dissociation step [PbCl(H2O)3]⁺ = [PbCl(OH)(H2O)2] + H⁺ (aqueous)
functional: LC-ωPBE-D3(BJ)/SMD//B3LYP-D4 with no outer waters and a literature proton hydration energy
remark: the same calculation in ωB97M-V/SMD missed its lab check; the method's mean absolute error on like measurements is 4.1 log units
ionisation constant pKa at 25 °C: 9.6

ionization equilibrium [Ce(C3H2O4)(H2O)8]⁺ ⇌ H⁺ + [Ce(C3H2O4)(OH)(H2O)6] + H2O in aqueous media, ligand, in any protonation state: malonate
functional: r2SCAN-D4/SMD//B3LYP-D4 with 12 explicit outer waters
remark: the same calculation in ωB97M-V/SMD missed its lab check; the method's mean absolute error on like measurements is 2.6 log units; Ce's f orbital was held fixed, which can move it by several kJ/mol
ionisation constant pKa at 25 °C: 2.1

dissociation of [Ga(C3H3O4)(H2O)5]²⁺ into [Ga(C3H2O4)(H2O)4]⁺, H2O and H⁺ in water, ligand, in any protonation state: malonate
functional: PBE0-D3(BJ)/SMD//B3LYP-D4 with 12 explicit outer waters
remark: the same calculation in ωB97M-V/SMD missed its lab check; the method's mean absolute error on like measurements is 2.2 log units
ionisation constant pKa at 25 °C: -4.5

aqueous-phase deprotonation step [SnF(OH)3(H2O)2] → [SnF(OH)4(H2O)]⁻ + H⁺
functional: r2SCAN-D4/SMD//B3LYP-D4 with no outer waters and a literature proton hydration energy
remark: the same calculation in ωB97M-V/SMD missed its lab check; the method's mean absolute error on like measurements is 4.0 log units
ionisation constant pKa at 25 °C: 4.9

aqueous-phase deprotonation step [NiF2(H2O)4] → [NiF2(OH)(H2O)3]⁻ + H⁺
functional: ωB97M-V/SMD//B3LYP-D4 with no outer waters and a literature proton hydration energy
remark: this method missed its lab check; the method's mean absolute error on like measurements is 4.1 log units
ionisation constant pKa at 25 °C: 14.1
standard-state reaction Gibbs free energy (25 °C): 80.7 kJ mol⁻¹

the aqueous equilibrium [Ni(CH2N5)(H2O)5]⁺ ⇌ [Ni(CH2N5)(OH)(H2O)4] + H⁺, ligand, in any protonation state: 5-aminotetrazolate
functional: r2SCAN-D4/SMD//B3LYP-D4 with 12 explicit outer waters
remark: the same calculation in ωB97M-V/SMD missed its lab check; the method's mean absolute error on like measurements is 2.6 log units
ionisation constant pKa at 25 °C: 7.2

deprotonation of [CoCl(H2O)5]²⁺ in water to give [CoCl(OH)(H2O)4]⁺ and H⁺
functional: ωB97M-V/SMD//B3LYP-D4 with no outer waters and a literature proton hydration energy
remark: this method missed its lab check; the method's mean absolute error on like measurements is 4.1 log units; a closed shell was kept, though an open one is lower; a species may have a lower form
ionisation constant pKa at 25 °C: -3.5
standard-state reaction Gibbs free energy (25 °C): -20.1 kJ mol⁻¹

ionization equilibrium [Fe(C2H6O7P2)(H2O)5]⁺ ⇌ H⁺ + [Fe(C2H6O7P2)(OH)(H2O)3] + H2O in aqueous media, ligand, in any protonation state: 1-hydroxyethane-1,1-diphosphonate
functional: ωB97M-V/SMD//B3LYP-D4 with 12 explicit outer waters
remark: this method missed its lab check; the method's mean absolute error on like measurements is 1.6 log units
ionisation constant pKa at 25 °C: 2.2
standard-state reaction Gibbs free energy (25 °C): 12.7 kJ mol⁻¹

the aqueous equilibrium [Pt(OH)3(H2O)3]⁺ ⇌ [Pt(OH)4(H2O)2] + H⁺
functional: PBE0-D3(BJ)/SMD//B3LYP-D4 with 12 explicit outer waters
remark: the same calculation in ωB97M-V/SMD missed its lab check; the method's mean absolute error on like measurements is 2.2 log units
ionisation constant pKa at 25 °C: 3.7

the aqueous equilibrium [Zr(HPO4)(OH)2(H2O)3] ⇌ [Zr(HPO4)(OH)3(H2O)2]⁻ + H⁺, ligand, in any protonation state: phosphate
functional: PBE0-D3(BJ)/SMD//B3LYP-D4 with no outer waters and a literature proton hydration energy
remark: the same calculation in ωB97M-V/SMD missed its lab check; the method's mean absolute error on like measurements is 4.1 log units
ionisation constant pKa at 25 °C: 3.5

the aqueous equilibrium C6H13NO4 ⇌ C6H12NO4⁻ + H⁺, ligand, in any protonation state: bicinate
functional: PBE0-D3(BJ)/SMD//B3LYP-D4 with no outer waters and a literature proton hydration energy
remark: the same calculation in ωB97M-V/SMD missed its lab check; the method's mean absolute error on like measurements is 3.8 log units
ionisation constant pKa at 25 °C: 12.4

the aqueous equilibrium [VO(C2H5NO2)(OH)2(H2O)2]⁺ ⇌ [VO2(C2H4NO2)(H2O)] + 2 H2O + H⁺, ligand, in any protonation state: glycinate
functional: ωB97M-V/C-PCM//B3LYP-D4 with no outer waters and a literature proton hydration energy
remark: the same calculation in ωB97M-V/SMD missed its lab check
ionisation constant pKa at 25 °C: -6.0